DFT results

| formula | symmetry | case | theory | remark | result |
|---|---|---|---|---|---|
| hydroxylated (1̄11) surface of monoclinic HfO₂ with 2.3 terminal and 2.3 bridging OH groups per nm² | - | O atom (in C5H13O2Si; bonded to C and Si, and to Hf of the surface; one of 2 alike) of the adsorbed product of the step O-H* + Si(nPr)(OMe)3 → O-Si(nPr)(OMe)2* + MeOH, coverage 0.76 per nm² | HSE06 ΔSCF on r²SCAN+rVV10 geometries | not checked against measurements; the product may have lower forms | core-level O 1s binding-energy shift (relative to O bonded to C and Si in gaseous Si(nPr)(OMe)3) -0.43 eV |
| amorphous HfO₂/amorphous InGaZn₄O₇ heterostructure | - | O atom (bonded to 3 Zn at 1.97 to 2.08 Å and 1 Hf at 2.12 Å; 2.9 Å from the defect's centre; 0.7 Å into the amorphous InGaZn4O7 from the interface) at an O vacancy (charge +2; 2.7 Å into the amorphous InGaZn4O7 from the interface) in a stack | r²SCAN ΔSCF on HSE06 geometries | atoms' shifts narrowly missed their lab check; one small model of the interface; includes a wider rearrangement of the stack | ΔBE(O 1s) vs. the interior mean of defect-free amorphous InGaZn₄O₇ 0.25 eV |
| SiO₂-covered Si(111) (model #2) | - | O atom (bonded to 2 Si at 1.61 to 1.66 Å with an angle of 140°; 3.7 Å from the defect's centre; at the interface) at a Si dangling bond (backed by three Si, a centre of the Pb family) (charge -1; 1.2 Å into the Si from the interface) in a stack | PBEsol ΔSCF on HSE06 geometries | atoms' shifts narrowly missed their lab check; one small model of the interface | O 1s core-level shift (CLS) referenced to the same atom in the defect-free cell -0.37 eV; O 1s core-level shift in the initial-state approximation, with respect to the same atom in the absence of the defect -0.36 eV; screening part of the defect-induced O 1s core-level shift (same atom, with vs. without the defect) -0.01 eV |
| β-Ga2O3 | C2/m | Hf on Ga's site next to Zn on Ga's site, charge 0, on the Ga site with 6 O at 1.94 to 2.07 Å, atom: O with 1 Ga at 1.83 Å, 1 Hf at 1.97 Å and 1 Zn at 2.09 Å, 2.0 Å from the defect | HSE06 ΔSCF on r²SCAN geometries | such values missed their lab check | oxygen 1s core-electron binding energy minus its value at the same site in the defect-free lattice -0.05 eV; O 1s BE shift referenced to the mean over O sites in the pristine host -0.28 eV |